Calculations on the initial uptake of RuO4 with no inhibitor on bare Ru(0001) versus amorphous HfO2 with 6.7 F per nm² (precursor at 10 Pa) with transition-state theory on optB88-vdW//r2SCAN+rVV10 (no better than guessing on published processes) (remark: r2SCAN+rVV10 missed its lab check on sticking probabilities; first steps on ideal surfaces, not a film's selectivity; one patch of a glass that a learned potential made; the limits are for a further step that takes 1 s or no time; the slab has a lower form; this approach missed its lab check on selectivity; uptake on Ru(0001) may be too high) yield a lower limit of log10 of the uptake rate on Ru(0001) over that on fluorinated HfO2 (150 °C) of 13.9, a lower limit of log10 of the uptake rate on Ru(0001) over that on fluorinated HfO2 (250 °C) of 12.0, a lower limit of log10 of the uptake rate on Ru(0001) over that on fluorinated HfO2 (350 °C) of 10.8, a upper limit of log10 of the uptake rate on Ru(0001) over that on fluorinated HfO2 (150 °C) of 23.5, a upper limit of log10 of the uptake rate on Ru(0001) over that on fluorinated HfO2 (250 °C) of 22.2 and a upper limit of log10 of the uptake rate on Ru(0001) over that on fluorinated HfO2 (350 °C) of 21.3.